Simulation summary

r2SCAN gives Sr2SnO(PO4)2 (C2/c, monoclinic) a bulk modulus B0 of 105 GPa.
r2SCAN gives Dy2Ir3Ge5 (Ibam, orthorhombic) an interband ε2 at 0.5 eV of 62, an interband ε2 at 0.75 eV of 31, an interband ε2 at 1 eV of 20, an interband ε2 at 1.25 eV of 18, an interband ε2 at 1.5 eV of 19 and an interband ε2 at 2 eV of 13.
r2SCAN+U gives Sr3Fe2IrO9 (C2/m, monoclinic) a hole effective mass at 2° from the c axis of 1.8 m0, a hole effective mass along b of 1.9 m0 and a hole effective mass at 2° from the a* axis of 18 m0.
r2SCAN gives Ba2Ag4Zn3Sn (P-4m2, tetragonal) a bare conduction-electron plasma energy Ep of 3.70 eV, a smallest eigenvalue of the unscreened plasma frequency tensor of 2.82 eV, a lowest plasmon energy of 8.38 eV, a localized surface plasmon resonance quality factor −ε1/ε2 at 633 nm of 0.93, a total solar absorptance of an opaque surface of 30 % and a T_lum (film thickness 10 nm) of 29 %.